Crystal; Symmetry; System; Method; Theoretical smallest direct gap [eV]
cubic BaSrZrTiO6; F-43m; P = 5 GPa; optB88-vdW; 2.419